Crystal, Symmetry, System, Theory, Defect formation enthalpy ΔHf [eV]
Mg2STe, P3m1, "neutral Te vacancy, 36-atom cell, from the pure elements", DFT-PBEsol, 2.52
Pt8GeSi3, P2/m, "neutral Pt vacancy (next to 1 Ge, 6 Pt and 3 Si), 24-atom cell, from the pure elements", PET-OMat-S (machine-learned potential), 1.44
C54 TiSi2, Fddd, "neutral N interstitial, under +2.4% of biaxial strain in the (001) plane, 36-atom cell, Si-rich", SevenNet-l3i5 (machine-learned potential), 0.77
lithium beryllium arsenide (LiBeAs), P4/nmm, "neutral H interstitial, 48 atoms per supercell, pure elements as reference", MACE-MPA-0+D3(BJ) (machine-learned potential), 1.19